{"formula": "CH2N* on Ni(111)", "xc": "rev-vdW-DF2", "minimum adsorbate–surface C–Ni distance [Å]": 2.10, "minimum adsorbate–surface N–Ni distance [Å]": 1.84, "longest C-H bond length in the adsorbate [Å]": 1.10, "C–N bond length in the adsorbate [Å]": 1.34}
{"formula": "gaseous Ti(GeH3)Cl3⁺", "case": "doublet, rearranged, cation of: trichloro(germyl)titanium", "xc": "ωB97X-D3(BJ)", "Ti–Ge interatomic distance [Å]": 3.660, "shortest Ti–Cl interatomic distance [Å]": 2.141}
{"formula": "diamond cubic Si", "case": "Li–vacancy defect pair (Li_i–V_Si), charge +1, spin 1, about Cs symmetry, nucleus: Li with 3 Si at 2.45 to 2.54 Å, part of the defect, 2.45 Å from the atom with the most spin", "xc": "hybrid DFT (HSE06)", "⁷Li A-tensor eigenvalue with the smallest absolute value [MHz]": 21.3, "⁷Li principal hyperfine coupling constant of intermediate magnitude [MHz]": 29.0, "A(⁷Li) principal value (largest in magnitude) [MHz]": 30.4}
{"formula": "diamond-cubic Ge", "sg": "Fd-3m", "case": "vacancy of Ge, at the measured lattice, charge -1, spin 1/2, about Cs symmetry, nucleus: Ge with 4 Ge at 2.45 to 2.47 Å, 4.21 Å from the atom with the most spin", "xc": "PBEsol on HSE06 geometries", "remark": "probably depends on the cell's size; sensitive to the k-mesh; rough, as it's sensitive to the k-mesh; the isotropic part lacks core polarization", "isotropic hyperfine coupling A_iso of the ⁷³Ge nucleus [MHz]": -5.90, "b(⁷³Ge) (hyperfine tensor with A∥ = a + 2b) [MHz]": -1.52}
{"formula": "amorphous SiO2 with 4.1 OH per 100 Å² of surface", "case": "reaction O-H* + Ru(EtCp)2 → O-Ru(EtCp)* + EtCpH (Ru(EtCp)2 = bis(ethylcyclopentadienyl)ruthenium) at a full inhibitor layer of (dimethylamino)trimethylsilane (bound by SiMe3(NMe2) + H* → SiC3H9* + C2H7N; 2.8 per nm²), 1.45 nm² cell, gas at 10 Pa", "xc": "transition-state theory on r²SCAN+rVV10", "remark": "not checked against measurements; a higher saddle may lie on the way; an unconfirmed saddle; one patch of a glass that a learned potential made; the slab has a lower form; with estimated vibrations", "lg(r_net / s⁻¹) per site, competing pathways excluded, T = 150 °C": -45.6, "lg(r_net / s⁻¹) per site, competing pathways excluded, T = 250 °C": -37.6, "lg(r_net / s⁻¹) per site, competing pathways excluded, T = 350 °C": -32.0}
{"formula": "bare Co(0001) slab", "case": "surface Co atom (bonded to 9 Co, and to F of the adsorbate; 0.1 Å above the adsorbate-free surface's top heavy atom; one of 5 alike) beside the adsorbed product of the step MoF6 → MoF5* + F*, coverage 1.19 per nm²", "xc": "RPBE ΔSCF on r²SCAN+rVV10 geometries", "remark": "its lab check passed, but had no case like this; the product may have lower forms; about the mean of a spin-split line", "Co 2p3/2 binding energy shift relative to the substrate peak [eV]": -0.12}
{"formula": "intermediate of the gas-phase ligand exchange Ir(MeCp)(chd) + AlH3 → IrH(chd) + AlH2(MeCp)", "case": "singlet, with both the old and the new bonds; chd: 1,3-cyclohexadiene", "xc": "PW6B95-D3(BJ)//ωB97X-D3(BJ)", "remark": "not checked against measurements", "ΔH(298 K) relative to separated reactants [kJ/mol]": -83.1}
{"formula": "BN", "sg": "#194", "case": "brittle cleavage parallel to the (10-10) crystallographic plane, layered hexagonal structure, cut between atomic planes 1.44 Å apart, with B and N outermost on both sides", "xc": "optB88-vdW on rescaled r²SCAN+rVV10 geometries", "remark": "not checked against measurements", "relaxed W_sep (1×1 cell, total for the two surfaces) [J/m²]": 4.04, "ideal work of separation W_sep to create two unrelaxed surfaces [J/m²]": 11.93, "critical cleavage stress σ_c (rigid blocks, estimated at the separation where the r2SCAN+rVV10 stress peaks) [GPa]": 90.3}
{"formula": "the reaction Al(N(CH3)2)* + H* → Al* + HN(CH3)2* on Al-terminated RuAl(100)", "xc": "harmonic transition-state theory on optB88-vdW//rev-vdW-DF2", "remark": "the same calculation in rev-vdW-DF2 missed its lab check on barriers", "log10 of the forward rate constant in s⁻¹ at 200 °C, per site at unit coverages": -5.5, "log10 of the forward rate constant in s⁻¹ at 300 °C, per site at unit coverages": -2.1, "log10 of the forward rate constant in s⁻¹ at 400 °C, per site at unit coverages": 0.3, "common logarithm of the rate constant of the back reaction in s⁻¹ per site, at 300 °C and unit coverages": 4.5}
{"formula": "Ru(0001) (clean surface)", "case": "(cyclopentadienyl)tris(dimethylamido)hafnium adsorbed on a full inhibitor layer of ethanol (bound by EtOH → C2H5O* + ½ H2; 5.7 per nm²), 1.57 nm² cell", "xc": "transition-state theory on optB88-vdW//r²SCAN+rVV10", "remark": "not checked against measurements; with estimated vibrations", "log10 of the first-order rate constant for molecular desorption in s⁻¹ at 150 °C": 10.7, "log10 of the first-order rate constant for molecular desorption in s⁻¹ at 250 °C": 12.3}
{"formula": "amorphous In-Ga-Zn-O (In:Ga:Zn = 4:2:3)", "case": "Zn atom (bonded to 4 O at 1.90 to 2.24 Å), defect-free, quenched sample 6", "xc": "r²SCAN with semicore states", "remark": "such values missed their lab check; a learned potential made the glass; the sign means little, as η is near 1", "⁶⁷Zn quadrupole coupling constant (C_Q) [MHz]": 31.2}
{"formula": "isolated neutral Mg–Y atom pair", "case": "lowest electronic state found, spin-unrestricted", "xc": "scalar-relativistic MP2", "remark": "unlike r2SCAN's", "net number of unpaired spins at a separation of 1.6 Å": 1, "net number of unpaired spins at a separation of 2.8 Å": 1}
{"formula": "clean (001) face of HfO2 in the monoclinic phase", "case": "surface Hf atom (bonded to 4 O, and to 2 O of the adsorbate; 0.8 Å below the adsorbate-free surface's top heavy atom) beside reacted acetylacetone (enol) (split into C5H7O2 (on Hf) and H (on O)), coverage 0.95 per nm²", "xc": "r²SCAN on r²SCAN+rVV10 geometries", "remark": "the surface is metastable, as it has a lower form; other products may be lower", "Bader charge on Hf in the ground state [e]": 2.59, "net Bader charge of the core-ionized hafnium atom, core-hole charge included [e]": 2.74}
{"formula": "TiBr3* → TiBr2* + Br* on Si-terminated TiSi(210) (b < c < a)", "xc": "RPBE//rev-vdW-DF2", "energy barrier for the surface reaction from the adsorbed initial state [eV]": 0.53}
{"formula": "Sc-doped polar orthorhombic HfO2 (Pca2₁) with Sc on 6.25% of cation sites and charge-compensating vacancies on 1.56% of O sites", "case": "stress-free, one quasi-random Hf30Sc2O63 cell, lowest unconstrained path found for polarization reversal in 32 formula units", "xc": "DFT (LDA)", "remark": "not checked against measurements", "activation barrier for ferroelectric switching [meV per formula unit]": 50.9}
{"formula": "otherwise clean Si0.5Ge0.5(001)-(2×1) strained to the Si lattice constant (−2.0%)", "case": "reaction Si2H5* → SiH(SiH3)* + H* (decomposition of an adsorbed fragment; the group's H moves to a surface Si atom that is three or more bonds from its site, and its Si atom bonds to a surface Si atom that is bonded to its site) at the two atoms of one dimer (Si-Si2H5 and Si-H), 2.36 nm² cell", "xc": "transition-state theory on RPBE//r²SCAN+rVV10", "remark": "r2SCAN+rVV10 missed its lab check on barriers; a lower path may exist; a spin crossing wasn't calculated; a structure isn't fully relaxed; one random arrangement of the alloy", "log10 of the rate constant in s⁻¹ at 400 °C": 4.4, "log10 of the rate constant in s⁻¹ at 600 °C": 6.3, "log10 of the rate constant in s⁻¹ at 800 °C": 7.5, "log10 of the rate constant in s⁻¹ at 1000 °C": 8.4}
{"formula": "amorphous Ga-Zn oxide (Ga:Zn = 2:1)", "case": "Zn atom (neighbours O at 1.90, 1.97, 1.98 and 2.01 Å; nearest metal Ga at 3.07 Å; 4.41 Å from the defect) at an O vacancy (charge +1; the missing O was bonded to 2 Ga and 1 Zn; nearest metals Ga at 1.6 Å, Zn at 2.0 Å, Ga at 2.5 Å, Zn at 2.9 Å and Ga at 3.1 Å)", "xc": "DFT (r2SCAN)", "remark": "not checked against measurements; a learned potential made the glass; the isotropic part lacks core polarization; this form is never the stable one in HSE06", "isotropic ⁶⁷Zn hyperfine coupling constant [MHz]": 14.1, "smallest-magnitude ⁶⁷Zn A-tensor principal component [MHz]": 13.5, "⁶⁷Zn hyperfine coupling A_yy (intermediate-magnitude principal value) [MHz]": 13.8, "largest-magnitude principal value of the ⁶⁷Zn hyperfine tensor [MHz]": 15.0}
{"formula": "SiO2 on Si(001) (model 3)", "case": "mean line of the regular O atoms inside the amorphous SiO2 in a stack", "xc": "PBEsol on HSE06 geometries", "remark": "one small model of the interface", "standard deviation of the site-resolved initial-state O 1s XPS shifts [eV]": 0.16}
{"formula": "gaseous Ru(tBu-dad)⁻", "case": "doublet, anion of: (1,4-di-tert-butyl-1,4-diazabutadiene)ruthenium", "xc": "ωB97M-V//ωB97X-D3(BJ)", "electronic spin-state splitting E_quartet − E_doublet [eV]": 0.16}
{"formula": "amorphous Si3N4 with 4.3×10¹⁴ cm⁻² NH2 and 4.3×10¹⁴ cm⁻² NH", "case": "reaction [C5HF6O2]* + HfCp(NMe2)3 → NMe2* + [C5HF6O2]Hf(C5H5)(NMe2)2 (HfCp(NMe2)3 = (cyclopentadienyl)tris(dimethylamido)hafnium) at a full inhibitor layer of hexafluoroacetylacetone (enol) (bound by Hhfac + NH2* → C5HO2F6* + NH3; 1.7 per nm²), less one molecule per cell,, 1.16 nm² cell", "xc": "r²SCAN+rVV10", "remark": "not checked against measurements; its edge-sharing tetrahedra may be unusually reactive; one patch of a glass that a learned potential made; other bonds change too; the slab has a lower form", "reaction energy to the adsorbed products, relative to the separated reactants [eV]": -1.66, "energy of the separated products relative to the separated reactants [eV]": -0.70}
{"formula": "amorphous InGaZnO4 of low density (4.75 g/cm³)", "case": "O atom (bonded to 1 In, 1 Ga and 1 Zn; to 2 In, 1 Ga and 1 Zn without the defect; 3.29 Å from the defect) at an O vacancy (charge +2; the missing O was bonded to 2 In and 2 Zn; nearest metals Zn at 1.9 Å, Zn at 2.3 Å, In at 2.3 Å, In at 3.0 Å and Zn at 3.3 Å)", "xc": "HSE06 on r²SCAN geometries", "remark": "such values missed their lab check; a learned potential made the glass; the structure isn't a minimum in HSE06; includes a lasting rearrangement of the glass; the sign means little, as η is near 1", "¹⁷O C_Q [MHz]": -4.75}
{"formula": "gas-phase dissociation AlMe2(PH3)⁺ → AlMe2 + PH3⁺", "xc": "ωB97M-V//ωB97X-D3(BJ)", "remark": "not checked against measurements", "reaction energy for dissociation at 0 K [eV]": 5.07}
{"formula": "SiCl3OC(CH3)(CHC(CH3)(O))* → SiCl2OC(CH3)(CHC(CH3)(O))* + Cl* on Si-terminated CoSi2(111)", "xc": "RPBE//rev-vdW-DF2", "transition-state energy relative to the gas-phase reactant [eV]": 1.88}
{"formula": "reaction Si2Cl6* → 2 SiCl3* on Si-terminated C49-TiSi2(021) (axes a < c < b)", "xc": "harmonic transition-state theory on RPBE//rev-vdW-DF2", "remark": "only an estimate, as no saddle converged; further bonds break past the saddle; the reactant is unbound in this method, so this means little", "log10 k_f(200 °C) in s⁻¹": -2.2, "log10 k_f(300 °C) in s⁻¹": 0.3, "log10 k_f(400 °C) in s⁻¹": 2.0}